Relaxed structures from a DFT study of GaSb (F-43m); in tension along [110]

They can include metastable forms, forms that only their symmetry keeps from distorting, and reference structures, such as a clean host or a free molecule. Many lattices were held, and may come from another functional.

The crystal (GaSb), relaxed in r2SCAN with its tensile strain held at 1% and its other strains free:
{"group": "Imm2", "cell": {"a": 4.337, "b": 4.382, "c": 6.109}, "sites": [["Ga", "2b", 0, 0.5, 0.9993], ["Sb", "2a", 0, 0, 0.7507]]}

The crystal (GaSb), relaxed in r2SCAN with its tensile strain held at 2.5% and its other strains free:
{"group": "Imm2", "cell": {"a": 4.336, "b": 4.447, "c": 6.071}, "sites": [["Ga", "2b", 0, 0.5, 0.9983], ["Sb", "2a", 0, 0, 0.7517]]}

The crystal (GaSb), relaxed in r2SCAN with its tensile strain held at 5% and its other strains free:
{"group": "Imm2", "cell": {"a": 4.335, "b": 4.555, "c": 6.003}, "sites": [["Ga", "2a", 0, 0, 0.9967], ["Sb", "2b", 0, 0.5, 0.7533]]}

The crystal (GaSb), relaxed in r2SCAN with its tensile strain held at 7.5% and its other strains free:
{"group": "Imm2", "cell": {"a": 4.335, "b": 4.664, "c": 5.93}, "sites": [["Ga", "2b", 0, 0.5, 0.9951], ["Sb", "2a", 0, 0, 0.7549]]}

The crystal (GaSb), relaxed in r2SCAN with its tensile strain held at 10% and its other strains free:
{"group": "Imm2", "cell": {"a": 4.336, "b": 4.772, "c": 5.86}, "sites": [["Ga", "2a", 0, 0, 0.9936], ["Sb", "2b", 0, 0.5, 0.7564]]}

The crystal (GaSb), relaxed in r2SCAN with its tensile strain held at 12.5% and its other strains free:
{"group": "Imm2", "cell": {"a": 4.336, "b": 4.881, "c": 5.783}, "sites": [["Ga", "2b", 0, 0.5, 0.9918], ["Sb", "2a", 0, 0, 0.7582]]}

The crystal (GaSb), relaxed in r2SCAN with its tensile strain held at 15% and its other strains free:
{"group": "Imm2", "cell": {"a": 4.341, "b": 4.989, "c": 5.701}, "sites": [["Ga", "2a", 0, 0, 0.9902], ["Sb", "2b", 0, 0.5, 0.7598]]}

The crystal (GaSb), relaxed in r2SCAN with its tensile strain held at 17.5% and its other strains free:
{"group": "Imm2", "cell": {"a": 4.346, "b": 5.097, "c": 5.613}, "sites": [["Ga", "2b", 0, 0.5, 0.9886], ["Sb", "2a", 0, 0, 0.7614]]}

The crystal (GaSb), relaxed in r2SCAN with its tensile strain held at 20% and its other strains free:
{"group": "Imm2", "cell": {"a": 4.352, "b": 5.206, "c": 5.505}, "sites": [["Ga", "2b", 0, 0.5, 0.9867], ["Sb", "2a", 0, 0, 0.7633]]}

The crystal (GaSb), relaxed in r2SCAN with its tensile strain held at 20.62% and its other strains free:
{"group": "Imm2", "cell": {"a": 4.353, "b": 5.233, "c": 5.462}, "sites": [["Ga", "2b", 0, 0.5, 0.9858], ["Sb", "2a", 0, 0, 0.7642]]}

The crystal (GaSb), relaxed in r2SCAN with its tensile strain held at 25% and its other strains free:
{"group": "Imm2", "cell": {"a": 4.356, "b": 5.423, "c": 5.203}, "sites": [["Ga", "2a", 0, 0, 0.9796], ["Sb", "2b", 0, 0.5, 0.7704]]}

The crystal (GaSb), relaxed in r2SCAN with its tensile strain held at 27.5% and its other strains free:
{"group": "Imm2", "cell": {"a": 4.356, "b": 5.531, "c": 5.022}, "sites": [["Ga", "2a", 0, 0, 0.9746], ["Sb", "2b", 0, 0.5, 0.7754]]}

The crystal (GaSb), relaxed in r2SCAN with its tensile strain held at 22.5% and its other strains free:
{"group": "Imm2", "cell": {"a": 4.358, "b": 5.314, "c": 5.346}, "sites": [["Ga", "2a", 0, 0, 0.9834], ["Sb", "2b", 0, 0.5, 0.7666]]}

The crystal (GaSb), relaxed in r2SCAN with its tensile strain held at 21.25% and its other strains free:
{"group": "Imm2", "cell": {"a": 4.355, "b": 5.26, "c": 5.422}, "sites": [["Ga", "2a", 0, 0, 0.9849], ["Sb", "2b", 0, 0.5, 0.7651]]}

The crystal (GaSb), relaxed in PBEsol with its tensile strain held at 1% and its other strains free:
{"group": "Imm2", "cell": {"a": 4.319, "b": 4.366, "c": 6.087}, "sites": [["Ga", "2a", 0, 0, 0.9992], ["Sb", "2b", 0, 0.5, 0.7508]]}

The crystal (GaSb), relaxed in PBEsol with its tensile strain held at 2.5% and its other strains free:
{"group": "Imm2", "cell": {"a": 4.32, "b": 4.43, "c": 6.043}, "sites": [["Ga", "2b", 0, 0.5, 0.9981], ["Sb", "2a", 0, 0, 0.7519]]}

The crystal (GaSb), relaxed in PBEsol with its tensile strain held at 5% and its other strains free:
{"group": "Imm2", "cell": {"a": 4.317, "b": 4.538, "c": 5.971}, "sites": [["Ga", "2b", 0, 0.5, 0.9962], ["Sb", "2a", 0, 0, 0.7538]]}

The crystal (GaSb), relaxed in PBEsol with its tensile strain held at 7.5% and its other strains free:
{"group": "Imm2", "cell": {"a": 4.317, "b": 4.646, "c": 5.895}, "sites": [["Ga", "2b", 0, 0.5, 0.9945], ["Sb", "2a", 0, 0, 0.7555]]}

The crystal (GaSb), relaxed in PBEsol with its tensile strain held at 10% and its other strains free:
{"group": "Imm2", "cell": {"a": 4.317, "b": 4.755, "c": 5.814}, "sites": [["Ga", "2b", 0, 0.5, 0.9926], ["Sb", "2a", 0, 0, 0.7574]]}

The crystal (GaSb), relaxed in PBEsol with its tensile strain held at 12.5% and its other strains free:
{"group": "Imm2", "cell": {"a": 4.32, "b": 4.863, "c": 5.727}, "sites": [["Ga", "2a", 0, 0, 0.9907], ["Sb", "2b", 0, 0.5, 0.7593]]}

The crystal (GaSb), relaxed in PBEsol with its tensile strain held at 15% and its other strains free:
{"group": "Imm2", "cell": {"a": 4.32, "b": 4.971, "c": 5.614}, "sites": [["Ga", "2a", 0, 0, 0.988], ["Sb", "2b", 0, 0.5, 0.762]]}

The crystal (GaSb), relaxed in PBEsol with its tensile strain held at 20% and its other strains free:
{"group": "Imm2", "cell": {"a": 4.334, "b": 5.187, "c": 5.263}, "sites": [["Ga", "2b", 0, 0.5, 0.9804], ["Sb", "2a", 0, 0, 0.7696]]}

The crystal (GaSb), relaxed in PBEsol with its tensile strain held at 22.5% and its other strains free:
{"group": "Imm2", "cell": {"a": 4.318, "b": 5.295, "c": 4.994}, "sites": [["Ga", "2b", 0, 0.5, 0.9709], ["Sb", "2a", 0, 0, 0.7791]]}

The crystal (GaSb), relaxed in PBEsol with its tensile strain held at 17.5% and its other strains free:
{"group": "Imm2", "cell": {"a": 4.326, "b": 5.079, "c": 5.449}, "sites": [["Ga", "2b", 0, 0.5, 0.9843], ["Sb", "2a", 0, 0, 0.7657]]}

The crystal (GaSb), relaxed in PBEsol with its tensile strain held at 21.25% and its other strains free:
{"group": "Imm2", "cell": {"a": 4.331, "b": 5.241, "c": 5.116}, "sites": [["Ga", "2b", 0, 0.5, 0.9755], ["Sb", "2a", 0, 0, 0.7745]]}

The crystal (GaSb), relaxed in PBEsol with its tensile strain held at 20.62% and its other strains free:
{"group": "Imm2", "cell": {"a": 4.336, "b": 5.214, "c": 5.21}, "sites": [["Ga", "2a", 0, 0, 0.9789], ["Sb", "2b", 0, 0.5, 0.7711]]}

The crystal (GaSb), relaxed in PBEsol with its tensile strain held at 18.81% and its other strains free:
{"group": "Imm2", "cell": {"a": 4.329, "b": 5.135, "c": 5.365}, "sites": [["Ga", "2a", 0, 0, 0.9826], ["Sb", "2b", 0, 0.5, 0.7674]]}

The crystal (GaSb), relaxed in RPBE with its tensile strain held at 1% and its other strains free:
{"group": "Imm2", "cell": {"a": 4.444, "b": 4.487, "c": 6.258}, "sites": [["Ga", "2b", 0, 0.5, 0.9994], ["Sb", "2a", 0, 0, 0.7506]]}

The crystal (GaSb), relaxed in RPBE with its tensile strain held at 2.5% and its other strains free:
{"group": "Imm2", "cell": {"a": 4.442, "b": 4.554, "c": 6.223}, "sites": [["Ga", "2b", 0, 0.5, 0.9984], ["Sb", "2a", 0, 0, 0.7516]]}

The crystal (GaSb), relaxed in RPBE with its tensile strain held at 5% and its other strains free:
{"group": "Imm2", "cell": {"a": 4.442, "b": 4.665, "c": 6.162}, "sites": [["Ga", "2b", 0, 0.5, 0.997], ["Sb", "2a", 0, 0, 0.753]]}

The crystal (GaSb), relaxed in RPBE with its tensile strain held at 7.5% and its other strains free:
{"group": "Imm2", "cell": {"a": 4.437, "b": 4.776, "c": 6.101}, "sites": [["Ga", "2a", 0, 0, 0.9953], ["Sb", "2b", 0, 0.5, 0.7547]]}

The crystal (GaSb), relaxed in RPBE with its tensile strain held at 10% and its other strains free:
{"group": "Imm2", "cell": {"a": 4.44, "b": 4.887, "c": 6.03}, "sites": [["Ga", "2b", 0, 0.5, 0.9939], ["Sb", "2a", 0, 0, 0.7561]]}

The crystal (GaSb), relaxed in RPBE with its tensile strain held at 12.5% and its other strains free:
{"group": "Imm2", "cell": {"a": 4.444, "b": 4.998, "c": 5.954}, "sites": [["Ga", "2b", 0, 0.5, 0.9927], ["Sb", "2a", 0, 0, 0.7573]]}

The crystal (GaSb), relaxed in RPBE with its tensile strain held at 15% and its other strains free:
{"group": "Imm2", "cell": {"a": 4.447, "b": 5.109, "c": 5.885}, "sites": [["Ga", "2a", 0, 0, 0.9913], ["Sb", "2b", 0, 0.5, 0.7587]]}

The crystal (GaSb), relaxed in RPBE with its tensile strain held at 17.5% and its other strains free:
{"group": "Imm2", "cell": {"a": 4.449, "b": 5.22, "c": 5.806}, "sites": [["Ga", "2b", 0, 0.5, 0.9898], ["Sb", "2a", 0, 0, 0.7602]]}

The crystal (GaSb), relaxed in RPBE with its tensile strain held at 20% and its other strains free:
{"group": "Imm2", "cell": {"a": 4.458, "b": 5.332, "c": 5.708}, "sites": [["Ga", "2b", 0, 0.5, 0.9884], ["Sb", "2a", 0, 0, 0.7616]]}

The crystal (GaSb), relaxed in RPBE with its tensile strain held at 25% and its other strains free:
{"group": "Imm2", "cell": {"a": 4.466, "b": 5.554, "c": 5.466}, "sites": [["Ga", "2b", 0, 0.5, 0.9839], ["Sb", "2a", 0, 0, 0.7661]]}

The crystal (GaSb), relaxed in RPBE with its tensile strain held at 27.5% and its other strains free:
{"group": "Imm2", "cell": {"a": 4.467, "b": 5.665, "c": 5.262}, "sites": [["Ga", "2a", 0, 0, 0.9789], ["Sb", "2b", 0, 0.5, 0.7711]]}

The crystal (GaSb), relaxed in RPBE with its tensile strain held at 22.5% and its other strains free:
{"group": "Imm2", "cell": {"a": 4.464, "b": 5.443, "c": 5.601}, "sites": [["Ga", "2a", 0, 0, 0.9867], ["Sb", "2b", 0, 0.5, 0.7633]]}

The crystal (GaSb), relaxed in RPBE with its tensile strain held at 30% and its other strains free:
{"group": "Imm2", "cell": {"a": 4.457, "b": 5.776, "c": 5.045}, "sites": [["Ga", "2a", 0, 0, 0.9721], ["Sb", "2b", 0, 0.5, 0.7779]]}
